{"formula": "Bi1 Cs3 O3", "sg": "P213, #198", "xc": "HSEsol", "mean atomic volume [Å³ per atom]": 27.3}
{"formula": "Cd1 La1 O1 P1", "sg": "P4/nmm, #129", "xc": "r²SCAN", "mean atomic volume [Å³ per atom]": 19.9}
{"formula": "HfFe2Si2", "sg": "Pbcm", "xc": "GGA-PBE", "mean atomic volume [Å³ per atom]": 13.2}
{"formula": "K1 Li2 P1", "sg": "R-3m, #166", "xc": "r2SCAN+rVV10", "mean atomic volume [Å³ per atom]": 21.7}